Simulation summary

| Compound | System | Theory | Remark | Result |
|---|---|---|---|---|
| magnesium diffusion along the Σ5 (310)[001] symmetric tilt grain boundary in fcc rhodium | - | PBEsol | the same calculation in r2SCAN missed its lab check; may depend on the cell's width | magnesium interstitial or interstitialcy migration barrier in the [001] direction 0.97 eV |
| Mg diffusion along the coincidence interface of Cu(111) with O-terminated α-quartz SiO2(0001) | surface cell ratio 4:1, misorientation 0°, ε1 = 2.8% and ε2 = 2.8% in SiO2 | RPBE | the same calculation in r2SCAN missed its lab check; an idealized interface; may depend on the cell's width | magnesium interstitial or interstitialcy migration barrier in the [1-21] direction 1.61 eV |